{"compound": "InFeB₂O₆", "space_group": "R-3", "method": "r²SCAN+rVV10", "remark": "not the ground state; doubtful", "electron effective mass m* [m0]": 3.25}
{"compound": "In4NPSb2", "space_group": "I-4", "method": "DFT-HSE06", "V/N [Å^3/atom]": 26}
{"compound": "ScAlB₂N₄", "space_group": "Pm", "method": "evGW@r²SCAN", "computed Eg^dir [eV]": 4.172}
{"compound": "SrZrO3", "space_group": "R-3c", "method": "r²SCAN-L", "computed Eg^dir [eV]": 3.959}
{"compound": "TaPd2Al", "space_group": "P4/mmm", "method": "PET-OMat-S (machine-learned potential)", "modulus of rigidity (Hill average) [GPa]": 73.43, "Hill-averaged Young's modulus [GPa]": 193.4, "elastic stiffness coefficient c11 [GPa]": 265.1, "elastic stiffness coefficient c12 [GPa]": 135.8, "elastic stiffness coefficient c13 [GPa]": 134.8, "elastic stiffness coefficient c33 [GPa]": 242.1}
{"compound": "Na₂TaBiO₆", "space_group": "R3", "method": "DFT-PBEsol", "lowest q = 0 optical phonon frequency ν_opt (minus sign if imaginary) [cm-1]": 40.64, "relative permittivity εr (electronic contribution, averaged over directions)": 5.954, "n_avg (long-wavelength limit, mean over directions)": 2.440, "ne − no": 0.046}
{"compound": "HfTi₅C₃N₃", "space_group": "P4mm", "method": "DFT-r2SCAN", "a-axis lattice constant [Å]": 3.080, "c lattice constant [Å]": 12.96, "theoretical density [g/cm3]": 6.699, "average nearest-neighbour interatomic distance [Å]": 2.119}
{"compound": "BaPdTe", "space_group": "F-43m", "system": "on the lattice of CaPdTe", "method": "DFT-r2SCAN", "lowest q = 0 optical phonon frequency ν_opt (minus sign if imaginary) [cm-1]": 110.8}
{"compound": "Sr2In3Sn", "space_group": "Cm", "method": "DFT-PBEsol", "bulk modulus B [GPa]": 40}
{"compound": "WMo2Cr", "space_group": "F-43m", "system": "-1.5% biaxial strain in the (001) plane", "method": "BEEF-vdW", "E(ε) − E(0) [meV atom⁻¹]": 12.02, "average in-plane stress (tensile positive) [GPa]": -8.466}
{"compound": "W₂Mo₂S₇Se", "space_group": "P3m1", "method": "HISS+SOC", "computed Eg^dir [eV]": 1.387}
{"compound": "tetragonal platinum(II) sulfide", "system": "+1.5% shear strain between [001] and [100]", "method": "LAK", "E(ε) − E(0) [meV atom⁻¹]": 0.585, "shear stress [GPa]": 0.483}
{"compound": "In₂Al₂PSb₃", "space_group": "R3m", "method": "r²SCAN+rVV10", "remark": "doubtful: it includes the strain energy of another functional's geometry", "heat of formation [eV/atom]": -0.2}
{"compound": "Ca2LaNbO6", "space_group": "I4/m", "method": "r²SCAN+rVV10", "V/N [Å^3/atom]": 14}
{"compound": "Mg₂AuAg", "space_group": "Fm-3m", "system": "started as I4/mmm", "method": "DFT-r2SCAN", "heat of formation [eV/atom]": -0.4}
{"compound": "CaInAlGe2", "space_group": "P3m1", "method": "MACE-MPA-0 (machine-learned potential)", "V/N [Å^3/atom]": 24}
{"compound": "Al₂Ga₂SnSb₂Te", "space_group": "C2", "method": "PBEsol+D3(BJ)", "enthalpy of mixing ΔH_mix from the I-42m end members Ga₄SnSb₂Te and Al₄SnSb₂Te [meV atom⁻¹]": 1.388}
{"compound": "Ag₄Al", "space_group": "I4/m", "method": "DFT (LDA)", "average DOS within approximately ±0.4 eV of the Fermi level [states/eV per atom]": 0.264}
{"compound": "Cr2FePd2", "space_group": "Cmcm", "method": "DFT-PBEsol", "V/N [Å^3/atom]": 13}
{"compound": "AgCd2GaSe4", "space_group": "I-42m", "method": "DFT-PBEsol", "V/N [Å^3/atom]": 26}
{"compound": "CdIn2GeO6", "space_group": "R-3", "system": "on the lattice of CdIn2SnO6", "method": "M06", "computed Eg^dir [eV]": 2.505}
{"compound": "KTaO3", "space_group": "Pm-3m", "system": "+1.2% uniaxial strain along [001]", "method": "DFT-r2SCAN", "remark": "doubtful: two programs disagree under PBEsol", "lowest q = 0 optical phonon frequency ν_opt (minus sign if imaginary) [cm-1]": -150.1}
{"compound": "Ti₂Ir₃RhSn₂", "space_group": "C222", "method": "DFT-PBEsol", "polycrystalline longitudinal sound velocity [km s⁻¹]": 5.113, "transverse elastic wave velocity in the polycrystal [km s⁻¹]": 2.621, "Debye temperature ΘD from the average sound velocity [K]": 351.0}
{"compound": "In₂S₂Te", "space_group": "I4₁md", "method": "DFT-HSE06", "electron effective mass m* [m0]": 0.25}
{"compound": "HfTi₂N₂", "space_group": "Immm", "system": "at 7.5 GPa", "method": "PET-OMat-S (machine-learned potential)", "V/N [Å^3/atom]": 12}
{"compound": "NbNi", "space_group": "P4/mmm", "method": "DFT-HSE06", "lowest q = 0 optical phonon frequency ν_opt (minus sign if imaginary) [cm-1]": 183.1}
{"compound": "BeHg3S4", "space_group": "I-42m", "method": "DFT-PBEsol", "Debye temperature ΘD from the average sound velocity [K]": 216.9}
{"compound": "CdRhNiPb", "space_group": "F-43m", "method": "SevenNet-0 (machine-learned potential)", "V/N [Å^3/atom]": 17}
{"compound": "Cs₂SrCaI₂Br₄", "space_group": "I4/mmm", "system": "on the lattice of Cs2SrMnI2Br4", "method": "DFT-HSE06", "remark": "without LO-TO splitting", "ω_max(Γ) [cm-1]": 238}
{"compound": "TiGaSi", "space_group": "Cmcm", "system": "+1.6% uniaxial strain along [010], other dimensions held", "method": "DFT-r2SCAN", "average nearest-neighbour interatomic distance [Å]": 2.547, "min. Si–1NN distance [Å]": 2.467, "distance from silicon to the furthest atom in its first coordination sphere [Å]": 3.215}
{"compound": "CsAuMgTe₂", "space_group": "Cmme", "method": "DFT-r2SCAN", "heat of formation [eV/atom]": -0.9}
{"compound": "Al₃Au₂Zn", "space_group": "P4/mmm", "method": "PET-OMAD-S (machine-learned potential)", "lowest q = 0 optical phonon frequency ν_opt (minus sign if imaginary) [cm-1]": 42.99}